{"formula": "Co2PtGa3", "sg": "P4/mmm", "xc": "DFT (PBEsol)", "density of electronic states g(E) within roughly 0.4 eV on either side of the Fermi level [states/eV per atom]": 0.419, "highest Gamma-point phonon wavenumber of the calculated cell [cm^-1]": 277.1}
{"formula": "Ga3NAs2", "sg": "P3m1", "xc": "MACE-MPA-0 (machine-learned potential)", "lowest q = 0 optical phonon frequency ν_opt (minus sign if imaginary) [cm^-1]": 55.74}